Calculated properties

MoP [P6̄m2], vacancy-mediated migration of Pt, replacing phosphorus, with a phosphorus-site vacancy as its partner / DFT-r2SCAN / net atomic charge of Pt from Bader analysis, lowest-energy state -0.94 e / Pt magnetic moment in the lowest-energy configuration 0 Bohr magnetons / relaxation volume in the lowest-energy state 1.3 Å³ / nearest platinum-molybdenum separation in the lowest-energy state 2.54 Å / nearest platinum-phosphorus separation in the lowest-energy state 3.09 Å
interstitial Pt in amorphous Ti₄₂Si₈N₅₀, starting positions at the largest voids, after relaxation, mean over sites / DFT-r2SCAN (remark: a learned potential made the glass) / QTAIM charge of Pt at the equilibrium position -1.30 e / atomic volume of Pt at its relaxed site from Bader analysis 26.2 Å³ / magnetic moment of Pt at rest 0 Bohr magnetons / nearest-neighbour distance from Pt at its equilibrium position 2.29 Å
W-site Pt in amorphous W₆₄B₂₀N₁₆, site-averaged / DFT-r2SCAN (remark: a learned potential made the glass) / Bader charge of Pt -0.82 e / atoms-in-molecules (AIM) volume of Pt 17.3 Å³ / atomic magnetic moment of Pt 0 Bohr magnetons / NN distance around Pt 2.27 Å
TiSi [Pnma], Pt substitutional on Si / DFT-r2SCAN / Bader charge on Pt -2.28 e / Pt magnetic moment 0 Bohr magnetons / relaxation volume ΔV_rel 7.2 Å³ / nearest Pt–Si separation 2.38 Å / nearest Pt–Ti separation 2.61 Å
NbN [P-6m2], Pt migration by the interstitial mechanism / DFT-r2SCAN / net atomic charge of Pt from Bader analysis, lowest-energy state -0.91 e / Pt magnetic moment in the lowest-energy configuration 0 Bohr magnetons / relaxation volume in the lowest-energy state 27.0 Å³ / nearest platinum-nitrogen separation in the lowest-energy state 2.04 Å / nearest platinum-niobium separation in the lowest-energy state 2.42 Å
bare Pt(111) surface, surface Pt atom (bonded to 9 Pt, and to Cl of the adsorbate; level with the adsorbate-free surface's top heavy atom; one of 3 alike) beside reacted Si2Cl6 (split into Cl3Si (on Pt), Cl2Si (on Pt) and Cl (on Pt)), at a coverage of 0.94/nm² / r²SCAN on r²SCAN+rVV10 geometries (remark: other products may be lower) / Bader effective charge of platinum in the ground state 0.06 e / Pt Bader charge (core-hole state, incl. hole charge) 0.10 e / range of initial-state Pt 4f7/2 core-level shifts among like atoms (max − min) 0.11 eV
TiN [Fm3̄m], cleavage fracture on a (100) plane decorated with Pt_Ti substitutional defects, Pt coverage 2.79 nm⁻², i.e. 1 per 4 surface primitive cells, neutral supercell, cut at a 2.12 Å interplanar spacing, both faces Ti/N-terminated, pre-cleavage state with Pt embedded in the bulk / DFT-r2SCAN / Bader charge on Pt 0.20 e / nearest Pt–N separation 1.941 Å / expansion perpendicular to the sheet 0.19 Å
ScAl [Pm3̄m], Pt substitutional on Al / DFT-r2SCAN / Bader charge on Pt -2.45 e / Pt magnetic moment 0 Bohr magnetons / relaxation volume ΔV_rel -2.5 Å³ / nearest Pt–Sc separation 2.87 Å / nearest Pt–Al separation 3.39 Å